DFT results

At the HSE06@PBE level, a HgCd2Te3(100) slab (space group No. 119) (4.7 Å thick film) shows a theoretical minimum vertical band gap of 2.191 eV.